Simulation summary

1. Ba1 Ir1 Os1 P2 (space group No. 119): r2SCAN net magnetization 0.00 μ_B/atom
2. Cl16 Cs4 I3 Li1 Sn8 Te1 (space group No. 1): HSEsol net magnetization 0.00 μ_B/atom
3. Al1 Au1 Cu1 Ga1 Te4 (space group No. 82): r²SCAN+rVV10 net magnetization 0.00 μ_B/atom
4. Ra1 Se7 Tl4 (space group No. 7): r²SCAN+rVV10 net magnetization 0.00 μ_B/atom
5. Ca1 Ge3 Sr1 (space group No. 62): PBEsol net magnetization 0.00 μ_B/atom
6. Al1 Rh4 Sc3 (space group No. 129): r2SCAN net magnetization 0.00 μ_B/atom
7. Al1 Ca1 N3 Ti1 (space group No. 9): PBEsol net magnetization 0.00 μ_B/atom
8. Cu3 Ge1 Pt4 (space group No. 229): r2SCAN net magnetization 0.00 μ_B/atom